1. Ti6ZnGa (space group No. 200): HSEsol calculated band gap E_g 0.0 eV
2. ScGa2AlN4 (space group No. 65): r2SCAN meta-GGA m_e* 0.22 m_0
3. La5ScIn2N2 (space group No. 139): DFT (PBEsol) cell volume per atom 24 Å³ per atom
4. Rh2CuAl3 (space group No. 156): rMS-RPBEl near-Fermi-level density of states (DOS, window half-width ≈ 0.2 eV) 0.523 states/eV per atom
5. W2Ru2CN (space group No. 6): r²SCAN+SOC near-Fermi-level density of states (DOS, window half-width ≈ 0.2 eV) 0.466 states/eV per atom
6. Rb3Li2I5 (space group No. 71): DFT (PBEsol) reciprocal of the direction-averaged inverse hole effective mass 0.822 m_0, arithmetic mean of the Voigt and Reuss shear moduli 7.44 GPa, Hill Young's modulus E_H 19.05 GPa, Hill-averaged Poisson ratio 0.280, polycrystalline P-wave velocity 2.443 km s⁻¹
7. GaAl4As2N3 (space group No. 5): r2SCAN meta-GGA cell volume per atom 14 Å³ per atom
8. CaGa3Al4 (space group P4/mmm): HSE12 min. optical phonon freq. at Γ (imag. as negative) 37.03 cm-1
9. Cs2Mg2CuAgSe4 (space group No. 12): HSE06 hybrid DFT E_f -1.1 eV atom⁻¹
10. Na2ScInI4Br2 (space group P-1): r2SCAN meta-GGA volumetric mass density 3.882 g/cc, mean nearest-neighbour distance 2.882 angstrom, lattice constant a 7.755 angstrom, unit-cell edge length b 7.874 angstrom, unit-cell parameter c 8.054 angstrom, avg. NN distance at the Na site (7 neighbors) 3.273 angstrom
11. WMoPt2 (space group No. 25): r2SCAN meta-GGA E_f -0.3 eV atom⁻¹
12. Hf2AlSiGe (space group No. 44): optPBE-vdW E_f -0.5 eV atom⁻¹